* triclinic ordered MgIn1.75Ga0.25 in P-1, No. 2: r2SCAN ε_2 at 3 eV excluding the intraband (Drude) term 4.9, ε_2 at 5 eV excluding the intraband (Drude) term 0.97
* monoclinic NiPtP in P21/m, No. 11: r2SCAN ε_2 at 0.5 eV excluding the intraband (Drude) term 28, ε_2 at 0.75 eV excluding the intraband (Drude) term 25, ε_2 at 1 eV excluding the intraband (Drude) term 28, ε_2 at 1.25 eV excluding the intraband (Drude) term 29, ε_2 at 1.5 eV excluding the intraband (Drude) term 24, ε_2 at 2 eV excluding the intraband (Drude) term 17
* rhombohedral Ba3Ni7Al2 in R-3m, No. 166: r2SCAN formation energy per atom -0.06 eV atom⁻¹
* monoclinic Ba2LaPuO6 in P21/c, No. 14: r²SCAN+U cell volume per atom 17.4 Å^3/atom
* CdBeTe2 in I-42d: r²SCAN + SOC valence-band spin-orbit splitting Δ_SO 0.88 eV, magnitude of the valence-band spin splitting 2 meV, VB spin-splitting coefficient α 0.16 eV Å, conduction-electron spin splitting 1 meV
* monoclinic CsAcHfS4 in P21/m, No. 11: r²SCAN+rVV10 minimum Hf–S interatomic distance 2.35 Å, minimum Ac–S interatomic distance 3.01 Å, minimum Cs–S interatomic distance 3.48 Å
* Sc3ZnC2 in P63/mmc: r2SCAN worst-axis ρ_0λ 43.9 ×10⁻¹⁶ Ω m², spin polarization of the current -6 %
* tetragonal LaCu4P3 in P4/nmm, No. 129: r2SCAN La 5d PDOS at E_F (states/eV/La atom) 0.19, La 4f PDOS at E_F (states/eV/La atom) 0.075, Cu 3d PDOS at E_F (states/eV/Cu atom) 0.064, P 3p PDOS at E_F (states/eV/P atom) 0.15
* NaYGeCl6 in P-31c: HSE06 calculated E_g (direct) 5.27 eV, calculated band-gap energy (incl. SOC) 5.17 eV
* tetragonal BaMg30MnO32 in P4/mmm, No. 123: r²SCAN+U formation energy per atom -2.92 eV atom⁻¹
* orthorhombic Hf8Co3Cu in C222, No. 21: r²SCAN + SOC anisotropy constant K 0.35 MJ/m³, magnetic anisotropy energy (MAE) 0.16 meV per magnetic atom, spin-only saturation magnetization μ₀M_s 0.05 T
* monoclinic Ca2WO5 in P21/c, No. 14: r2SCAN bulk-to-shear modulus ratio 1.97, longitudinal wave velocity 6.10 km s⁻¹, transverse acoustic velocity 3.36 km s⁻¹, average speed of sound 3.74 km s⁻¹, Debye temp. 476 K, κ_L,min 1.3 W/(m·K)
* tetragonal NbV2Rh3 in P4/mmm, No. 123: r2SCAN formation energy per atom -0.43 eV atom⁻¹
* monoclinic RbMnCrSe3 in P21/m, No. 11: HSE06 calculated E_g (direct) 1.94 eV
* orthorhombic HfV5Ga6 in Cmmm, No. 65: r2SCAN Hf 5d PDOS at E_F (states/eV/Hf atom) 0.42, V 3d PDOS at E_F (states/eV/V atom) 0.66, Ga 4s PDOS at E_F (states/eV/Ga atom) 0.025, Ga 4p PDOS at E_F (states/eV/Ga atom) 0.12
* tetragonal TiIr4Zn2Sn in P4/mmm, No. 123: r2SCAN Re ε_r at 633 nm wavelength 13, Im(ε) at 633 nm 24